Calculated properties

| formula | system | theory | remark | result |
|---|---|---|---|---|
| O diffusion along the coincidence interface of Mo(110) with N-terminated wurtzite AlN(000-1) | matched at 6:5 surface cells, rotated by 19.5°, AlN strained by 1.4% and -0.6% | DFT (PBEsol) | the same calculation in r2SCAN missed its lab check; an idealized interface | ΔE_sub of O relative to the most stable O state there 0.00 eV; interstitial oxygen energy relative to the most stable oxygen state there 0.31 eV |
| oxygen diffusion along the Σ=5 (001) twist boundary of face-centred cubic Ir | - | RPBE | the same calculation in r2SCAN missed its lab check | ΔE_sub of O relative to the most stable O state there 0.00 eV; interstitial oxygen energy relative to the most stable oxygen state there 0.15 eV |
| intergranular diffusion of O along the Σ9 (221)[1-10] symmetric tilt boundary in bcc W | - | RPBE | the same calculation in r2SCAN missed its lab check | ΔE_sub of O relative to the most stable O state there 0.61 eV; interstitial oxygen energy relative to the most stable oxygen state there 0.00 eV |
| oxygen diffusion along the Σ11 (113)[1-10] symmetric tilt grain boundary in face-centered cubic aluminum | - | RPBE | the same calculation in r2SCAN missed its lab check | ΔE_sub of O relative to the most stable O state there 0.50 eV; interstitial oxygen energy relative to the most stable oxygen state there 0.00 eV |
| interfacial diffusion of O along the N-terminated Rh(111)–TiN(111) coincidence boundary | domain-matched at 16:13 surface unit cells, 13.9° twist, TiN carrying strains of -0.4% and -0.4% | DFT (r2SCAN) | this method missed its lab check; an idealized interface | ΔE_sub of O relative to the most stable O state there 0.00 eV |
| O diffusion along the coincidence interface of Rh(111) with N-terminated wurtzite AlN(000-1) | domain-matched at 4:3 surface unit cells, 30° twist, AlN carrying strains of -0.1% and -0.1% | RPBE | the same calculation in r2SCAN missed its lab check; an idealized interface | ΔE_sub of O relative to the most stable O state there 0.00 eV |